Simulation summary

r2SCAN+rVV10 gives a surface Mo atom (bonded to 2 O and 10 Mo, and to C of the adsorbate; 1.2 Å below the adsorbate-free surface's top heavy atom) beside reacted W(CO)6 (split into C5O5W (on Mo and O) and CO (on Mo)) on Mo(110) with half a monolayer of O adsorbed at three-fold hollows in a (2×1) pattern (coverage = 0.89/nm2) (remark: other products may be lower) a shortest Mo–O bond length of 2.06 Å, a max. Mo-O bond distance of 2.07 Å, a shortest Mo–Mo bond length of 2.63 Å, a largest bond length d(Mo–Mo) of 3.23 Å and a distance from surface Mo to the bonded C atom of the adsorbate of 2.51 Å.